DFT results

PBEsol run on Al (space group Fm-3m), Sn migration by the vacancy mechanism, path: the lowest for long-range travel, on Al's site, paired with a vacancy of Al (remark: this method missed its lab check) finished: ΔVm (> 0 if the migration barrier rises under compression) = 3.8 Å3, lowest slope of migration energy vs. tensile biaxial strain in the (111) plane among hop orientations = -29 meV/%, maximum ∂Em/∂ε_biax over orientations, (111) plane, tensile strain positive = -15 meV/%, lowest (signed) strain coefficient of the migration energy among orientations, under uniaxial tension along [100] = -46 meV/%, maximum strain derivative of the migration barrier over orientations, uniaxial stress along [100] (tensile strain positive) = 22 meV/%